At the rev-vdW-DF2 level, HCN adsorbed on Cl-precovered (3.9 nm⁻²) Si-terminated NbSi₂(101̄2) (slab cell with a surface area of 1.53 nm²) shows a shortest interfacial C–Si bond, adsorbate C to surface Si of 1.86 Å, a shortest interfacial C–Nb bond, adsorbate C to surface Nb of 2.35 Å, a shortest interfacial N–Si bond, adsorbate N to surface Si of 1.82 Å, a shortest interfacial N–Nb bond, adsorbate N to surface Nb of 2.29 Å, an adsorbate C–H bond length of 1.09 Å and an adsorbate C–N bond length of 1.40 Å. At the HSE06 hybrid DFT level, a V_O–NH complex near the a-Al₂O₃/β-Ga₂O₃(2̄01) interface (a-Al₂O₃ side of interface 1, d = 1.1 Å) (remark: one site in one model) shows a net spin magnetic moment in charge state 0 of 0.00 μ_B. According to G0W0@ωB97X-D3(BJ)//ωB97X-D3(BJ), gaseous SiFI3 (name: fluorotriiodosilane) has a binding energy of occupied level 7, counted from the highest, with levels of like energy grouped of 16.4 eV and a binding energy of occupied level 8, counted from the highest, with levels of like energy grouped of 18.7 eV. According to HSE06 hybrid DFT, Tc on Si's site in α-quartz SiO2 (P3221) (charge -1, spin 2, about C2 symmetry, nucleus: Tc with 4 O at 1.93 to 1.97 Å, part of the defect and with the most spin) (remark: transition-metal guests' couplings missed their lab check; the orbital term is left out, and may be large) has a ⁹⁹Tc Fermi contact coupling of -102 MHz and a ⁹⁹Tc dipolar hyperfine constant b (A∥ = a + 2b) of 11.9 MHz. According to HSE06 hybrid DFT, C replacing O, plus added H, near the interface of an amorphous SiO₂ layer on amorphous InGaZnO₄ (a-InGaZnO₄ side of interface 1, d = 4.0 Å) (remark: one site in one model; the passivant doesn't stay bonded at the defect; its depth differs with its charge) has a net spin magnetic moment in charge state +5 of 0.00 μ_B. At the HSE06 hybrid DFT level, interstitial Au in PbZrO3 (Pbam) (remark: this charge state isn't settled) shows a distance between Au and its nearest neighbor O in the +5 charge state of 1.98 Å, a distance between Au and its nearest neighbor O in the +3 charge state of 2.00 Å, a distance between Au and its nearest neighbor O in the +1 charge state of 2.05 Å, a distance between Au and its nearest neighbor O in the -1 charge state of 2.59 Å, a distance between Au and its nearest neighbor Pb in the -3 charge state of 2.64 Å and a distance between Au and its nearest neighbor Pb in the -5 charge state of 2.63 Å. According to HSE06 on r²SCAN geometries, a Ga atom (neighbours O at 1.82, 1.87, 1.94 and 1.97 Å; nearest metal Ga at 2.84 Å; 1.64 Å from the defect) at an O vacancy with one H 2.3 Å away (charge 0; as H on metal; the missing O was bonded to 3 Ga; the metals nearest to the vacant site are Ga at 1.6 Å, Ga at 1.7 Å, Ga at 1.9 Å, Zn at 3.2 Å and Ga at 3.3 Å) in amorphous gallium zinc oxide with an atomic Ga:Zn ratio of 5:1 (remark: not checked against measurements; a learned potential made the glass; this method's Ga and In couplings were 30 to 70% too small in two measured radicals; the isotropic part lacks core polarization; this form is never the stable one in HSE06) has an isotropic average Tr(A)/3 of the ⁶⁹Ga hyperfine tensor of 671 MHz, a principal value of A(⁶⁹Ga) with the smallest magnitude of 639 MHz, a ⁶⁹Ga hyperfine tensor eigenvalue of second-largest magnitude of 642 MHz and a principal value of A(⁶⁹Ga) with the largest magnitude of 730 MHz. At the r2SCAN meta-GGA level, C on O's site next to Sn on Ga's site in beta-Ga2O3 (C2/m) (charge +1, on the O site with 3 Ga at 1.84 to 1.94 Å and the Ga site with 6 O at 1.94 to 2.07 Å, atom: Ga with 3 O at 1.85 to 1.89 Å and 1 C at 1.94 Å, 1.9 Å from the defect) shows a QTAIM atomic charge of Ga in the ground state of 1.73 e and a Δq_Bader(Ga) relative to the pristine bulk of -0.18 e. According to TASK, near-interface In_P in the Al₂O₃/In-terminated InP(001) system (7.8 Å into the InP from interface 2, the lower cation-terminated (001) face of InP against Al2O3, at a site bonded to 4 In) (remark: one site in one model; includes a wider rearrangement of the stack; its depth differs with its charge; the same calculation in HSE06 missed its lab check) has an effective correlation energy U_eff at charge state +3 of -0.21 eV. According to r2SCAN meta-GGA, an O atom (bonded to 1 In, 1 Ga and 2 Zn; 3.85 Å from the defect) at two interstitial H from a split H2 (charge 0; as one H on metal and a hydroxyl; the metals nearest to either H are Zn at 1.7 Å, Zn at 1.8 Å, Zn at 2.2 Å, In at 2.6 Å and In at 2.8 Å) in amorphous 2:1:3 indium-gallium-zinc oxide (remark: such values missed their lab check; a learned potential made the glass) has a ¹⁷O quadrupole coupling constant (C_Q) of -3.18 MHz and a η_Q of 0.56. According to r2SCAN meta-GGA, Ge_Si substitutional defect at a 90° Shockley partial with C core in SiC (F4̄3m) (Burgers vector 1/6⟨112⟩, line along ⟨110⟩, glide plane (111), core structure: glide set, with the double-period reconstruction, one defect per 12.3 Å of line) (remark: this method missed its lab check in Si) has an E_b to the dislocation (E_b > 0 attractive), E_F − E_VBM = 0.52 eV of 0.29 eV and an E_b to the dislocation (E_b > 0 attractive), E_F − E_VBM = 1.72 eV of 0.29 eV. According to HSE06 hybrid DFT, W on Hf's site next to a vacancy of O in monoclinic HfO2 (P21/c) (charge +1, spin 1/2, on the O site with 4 Hf at a mean 2.20 Å, about C1 symmetry, nucleus: Hf with 7 O at 2.03 to 2.26 Å, 3.55 Å from the atom with the most spin) has an integrated spin magnetization in the atom's Voronoi volume of 0.002 electrons and a d contribution to the site's PAW-sphere spin magnetisation of 0.001 electrons. At the PBEsol at r²SCAN's lattice level, silicon incorporated on the gallium sublattice complexed with oxygen incorporated on the phosphorus sublattice in GaP (charge 0, Cs symmetry, local vibrational mode: the 3rd highest of 6) shows a harmonic vibrational frequency (64-site supercell, single k-point) of 425 cm^-1. According to rev-vdW-DF2, the reaction CHCHCCH(O)CH2CH2CC* → CHCHCCH(O)CH2CHCC* + H* on Rh(100) (remark: this method missed its lab check) has an activation barrier relative to the adsorbed reactant of 1.17 eV. At the HISS level, interstitial H in amorphous In-Si-Zn-O with an In:Si:Zn atomic ratio of 3:1:2 (Δμ = 0 relative to ½H₂, E_F = CBM, sample 5 with 145 atoms) (remark: a learned potential made the glass; the activation energy is too high, to judge by measurements on In-Ga-Zn oxides) shows a ΔE_f(min) + ΔE_m(long-range) for charge state +1 of 0.52 eV. According to HSE06 on r²SCAN geometries, AlAs (F-43m) with Se replacing 1.56% of the As atoms (3.4×10²⁰ cm⁻³) (non-SOC calculation, ordered array of neutral impurities, host at its undoped r2SCAN lattice constants) (remark: not checked against measurements) has a M_rms·V_cell for dopant scattering of electrons (q = 1.11 Å⁻¹, states 0.00 eV from E_c) of 82 eV Å³.